Simulation summary

## BiHg3Br3 [P31m]
r2SCAN+D4 results
energy of formation: -0.42 eV per atom

## stolzite (lead(II) tungstate)
DFT-HSE06 results
energy of formation: -1.89 eV per atom
experiment: formation enthalpy -1.938 eV/atom (298 K)